DFT results

Q: What does CCSD(T)//PBE0-D3(BJ) give for the gas-phase reaction Ga(OMe)3 → GaH(OMe)2 + HCHO (remark: not checked against measurements)?
A: The reaction enthalpy at 298 K is 121.5 kJ/mol.